{"formula": "CaZn2Se3", "sg": "Cc", "xc": "DD-RSH-CAM with spin-orbit coupling", "theoretical DD-RSH-CAM minimum direct gap minus fundamental gap [eV]": 0.00}
{"formula": "NaCuZrSe3", "sg": "Pnma", "xc": "DD-RSH-CAM with spin-orbit coupling", "theoretical DD-RSH-CAM minimum direct gap minus fundamental gap [eV]": 0.00}
{"formula": "pyrochlore lanthanum hafnate", "xc": "DD-RSH-CAM with spin-orbit coupling", "theoretical DD-RSH-CAM minimum direct gap minus fundamental gap [eV]": 0.00}
{"formula": "silver orthoborate", "sg": "R-3c, #167", "xc": "DD-RSH-CAM with spin-orbit coupling", "theoretical DD-RSH-CAM minimum direct gap minus fundamental gap [eV]": 0.21}
{"formula": "BeZnS2", "sg": "R3m, #160", "xc": "DD-RSH-CAM with spin-orbit coupling", "theoretical DD-RSH-CAM minimum direct gap minus fundamental gap [eV]": 0.65}
{"formula": "SnGe2Si", "sg": "I-42d", "xc": "DD-RSH-CAM with spin-orbit coupling", "theoretical DD-RSH-CAM minimum direct gap minus fundamental gap [eV]": 0.08}
{"formula": "tetragonal cesium azide", "sg": "I4/mcm, #140", "xc": "DD-RSH-CAM with spin-orbit coupling", "theoretical DD-RSH-CAM minimum direct gap minus fundamental gap [eV]": 0.01}
{"formula": "langasite-type Zn3La3Ge2SbO14", "xc": "DD-RSH-CAM with spin-orbit coupling", "theoretical DD-RSH-CAM minimum direct gap minus fundamental gap [eV]": 0.05}
{"formula": "BaGeTeO6", "sg": "P-6c2, #188", "xc": "DD-RSH-CAM with spin-orbit coupling", "theoretical DD-RSH-CAM minimum direct gap minus fundamental gap [eV]": 0.32}
{"formula": "ordered Ga0.25Al0.75N", "sg": "Pmn21, #31", "xc": "DD-RSH-CAM with spin-orbit coupling", "theoretical DD-RSH-CAM minimum direct gap minus fundamental gap [eV]": 0.00}
{"formula": "BiTa7O19", "sg": "P-6c2", "xc": "DD-RSH-CAM with spin-orbit coupling", "theoretical DD-RSH-CAM minimum direct gap minus fundamental gap [eV]": 0.00}
{"formula": "GaLiRb2F6", "sg": "R-3m, #166", "xc": "DD-RSH-CAM with spin-orbit coupling", "theoretical DD-RSH-CAM minimum direct gap minus fundamental gap [eV]": 0.00}
{"formula": "Ga2SiTe", "sg": "I-42d, #122", "xc": "DD-RSH-CAM with spin-orbit coupling", "theoretical DD-RSH-CAM minimum direct gap minus fundamental gap [eV]": 0.11}
{"formula": "WSn3O6", "sg": "R-3, #148", "xc": "DD-RSH-CAM with spin-orbit coupling", "theoretical DD-RSH-CAM minimum direct gap minus fundamental gap [eV]": 0.32}
{"formula": "GaLa3O6", "sg": "Cmc21, #36", "xc": "DD-RSH-CAM with spin-orbit coupling", "theoretical DD-RSH-CAM minimum direct gap minus fundamental gap [eV]": 0.15}
{"formula": "HgCu2SiSe3S", "sg": "Cm, #8", "xc": "DD-RSH-CAM with spin-orbit coupling", "theoretical DD-RSH-CAM minimum direct gap minus fundamental gap [eV]": 0.00}